DFT results

With HSE06, we obtain for Sr3MoN4 (#61) a calculated E_gap of 3.26 eV.
Calculations on Ag7MnF12 (#2) with r²SCAN+U yield a mean atomic volume of 13.7 Å³/atom.
With r2SCAN, we obtain for AcMgReO6 (#149) an in-plane (ab) electron effective mass of 1.4 mₑ and an electron effective mass along the c axis of 1.2 mₑ.
With r²SCAN+U, we obtain for UNb2O6 (#12) a calculated E_gap of 1.07 eV.
With r²SCAN+U, we obtain for KNi3AlSi3O10(OH)2 (#1) a shortest H–O distance of 0.96 Å, a shortest Si–O distance of 1.59 Å, a shortest Al–O distance of 1.74 Å, a shortest Ni–O distance of 2.00 Å and a shortest K–O distance of 2.73 Å.
Calculations on RaHg2F8 (#97) with HSE06 yield a largest unsigned sphere-projected magnetic moment among mercury sites of 0.35 μ_B and a largest unsigned sphere-projected magnetic moment among fluorine sites of 0.17 μ_B.
Calculations on La2Au3SnGe4 (#115) with r2SCAN yield a n(Ge 4p) per atom summed over filled states of 2.9 and a Ge 4p-band center vs. EF (occupied states) of -3.76 eV.
Calculations on K2Mn3(SO4)3(OH)2·2H2O (#36) with HSE06 yield a calculated E_gap of 5.09 eV.